Simulation summary

Task: estimate the LDA result for a neutral arsenic monovacancy (site 3 of 6) in monoclinic gallium aluminum arsenide (GaAl2As3) (Cm) (36 atoms per supercell, pure elements as reference) (remark: doubtful: it includes the strain energy of another functional's geometry).
Answer: formation energy 3.74 eV

Q: What does LDA give for a sheet of rhombohedral WS2 (1 layer thick)?
A: The electron affinity is 3.66 eV.

Task: estimate the HSE06@PBE result for a (110)-oriented zinc-blende AlAs surface (F-43m) (film thickness 6.1 Å).
Answer: calculated smallest direct gap 1.242 eV
When bulk AlAs (zincblende, F-43m) is measured, the smallest direct gap is 3.02 eV (300 K).

Task: estimate the PBEsol result for a tellurium dopant on a chlorine site in a sheet of yttrium lutetium chloride (YLuCl6) (1 of 24 replaced).
Answer: net spin moment of the cell 1 μB and largest spin moment on one atom 0.506 μB

Q: What does r²SCAN give for monoclinic Al6P2Sb3As (Cm)?
A: The formation energy is -0.43 eV per atom.

Q: What does PBEsol give for neutral antisite nickel on the silicon sublattice (next to 1 Co and 3 Ni) in trigonal cobalt nickel silicide (CoNi2Si6) (P-3m1) (36 atoms per supercell, pure elements as reference)?
A: The formation energy is 0.43 eV.

Task: estimate the PET-OMat-S (machine-learned potential) result for triclinic SnZnCu2STe3 (P1).
Answer: bulk modulus 50 GPa

Q: What does PBE give for a sulfur dopant on a boron site in AlB2-type YB2 (P6/mmm) (1 of 16 replaced)?
A: The density of states within about 0.4 eV of the Fermi level is 0.286 states/eV per atom.

Q: What does PBEsol give for a (100) film of titanium silicide (TiSi) (thickness ≈ 11 Å, Hf substituted for the outermost Ti)?
A: The work function is 3.63 eV.

Task: estimate the PBE result for monoclinic magnesium cadmium oxide (Mg4Cd3O7) (C2/m).
Answer: hole mass (harmonic mean over directions) 1.256 m_e

Task: estimate the PW91 result for a (100)-oriented theta-Al2O3 surface (film thickness 17.4 Å).
Answer: ionization potential 7.01 eV

Task: estimate the PET-MAD-S 1.6+D3(BJ) (machine-learned potential) result for orthorhombic Sb2SeSI2 (Pmc21).
Answer: volume 31.0 Å³ per atom

Q: What does PET-MAD-S 1.6 (machine-learned potential) give for TiNbC (P3m1) (remark: doubtful: the cell is unstable against strain in DFT)?
A: The elastic constant C44 is 20.42 GPa, the Poisson's ratio (Hill average) is 0.380, the longitudinal speed of sound in a polycrystal is 5.994 km/s, the transverse speed of sound in a polycrystal is 2.636 km/s and the elastic Debye temperature is 371.1 K.

Task: estimate the PBEsol result for hexagonal Ti2SiGe (P-6m2).
Answer: lattice constant a 3.476 Å and lattice constant c 6.466 Å

Task: estimate the PBEsol result for the (110) surface of fluorite-type CoSi2 (Fm-3m) (7.5 Å film).
Answer: surface energy 2.00 J/m²

Task: estimate the PBE result for orthorhombic scandium tantalum gallium arsenide (Sc2Ta2GaAs) (F222) (remark: doubtful).
Answer: density of states within about 0.2 eV of the Fermi level 0.379 states/eV per atom

Q: What does HSE06@PBE give for the (110) surface of SnSiO4 (I41/amd) (9.3 Å film)?
A: The calculated smallest direct gap is 3.388 eV.

Q: What does PBEsol give for the (110) surface plane of tetragonal hafnium titanium carbide (HfTiC2) (P4/mmm) (film thickness 6.7 Å)?
A: The surface energy is 1.87 J/m².

Task: estimate the HSE06@PBE result for chalcopyrite SnMgAs2 (I-42d).
Answer: calculated smallest direct gap 0.963 eV

Q: What does PBE give for a (100)-oriented tetragonal Si3C2Ge surface (I-4m2) (film thickness 9.8 Å)?
A: The work function is 4.48 eV.

Task: estimate the HSE06@PBE result for orthorhombic Au2Cs2Br3Cl3 (Fmm2).
Answer: calculated band gap 1.47 eV

Task: estimate the PBEsol result for neutral antisite sulfur on the tellurium sublattice (site 1 of 3) in trigonal MoWSTe3 (P3m1) ((0001) biaxial strain ε = +2.4% (indexed on the ordered crystal's axes), 24 atoms per cell, elemental reference states) (remark: doubtful: it includes the strain energy of another functional's geometry).
Answer: formation energy -1.33 eV

Q: What does r²SCAN give for a sheet of tungsten vanadium sulfide (WVS4)?
A: The formation energy is -0.94 eV per atom.

Q: What does r²SCAN give for a (001)-oriented rock-salt PbTe surface (film thickness 12.9 Å)?
A: The electron affinity is 3.34 eV.
When PbTe (cubic, Fm-3m) is measured, the electron affinity is 4.6 eV (298 K).

Task: estimate the PBEsol result for Co substituting for Mn in MnPd2 (Pnma) (1 in 8).
Answer: substitution energy 1.06 eV

Q: What does PBE give for the (010) surface plane of orthorhombic potassium platinum sulfide (K2PtS2) (Immm) (film thickness 6.9 Å)?
A: The ionization potential is 3.85 eV.

Task: estimate the PBE result for rhombohedral SnPbSSe (R3m).
Answer: lattice constant a 4.258 Å, lattice constant c 20.99 Å, density 6.606 g/cm³, mean distance to the nearest neighbour 2.948 Å and shortest distance between two atoms 2.936 Å

Q: What does r²SCAN give for a (100)-oriented orthorhombic intermetallic AgCuAl surface (Imm2) (film thickness 6.0 Å)?
A: The surface energy is 1.40 J/m².

Q: What does PBE give for monoclinic Al2In3PAs4 (Cm)?
A: The lattice constant a is 13.94 Å, the lattice constant b is 4.207 Å, the lattice constant c is 10.28 Å, the density is 4.614 g/cm³, the mean distance to the nearest neighbour is 2.501 Å and the β of the conventional cell is 119.4 °.

Task: estimate the r2SCAN0 result for the (11-20) surface plane of trigonal indium gallium arsenide (InGaAs2) (P3m1) (film thickness 4.1 Å).
Answer: calculated band gap 3.30 eV
Experiment gives Ga0.5In0.5As (alloy) a band gap of 0.8 eV (polycrystal, 100 K, direct, n = 5e16 to 2.5e18 cm-3, photoconductivity).

Q: What does HSE06@PBE give for the (010) surface plane of monoclinic lithium gallium aluminum oxide (Li2GaAlO4) (C2/m) (film thickness 4.3 Å)?
A: The calculated smallest direct gap is 3.568 eV.

Q: What does PBEsol give for a neutral Y-on-Al antisite in YScAl2N4 (R-3m) (32-atom cell, from the pure elements)?
A: The formation energy is 0.43 eV.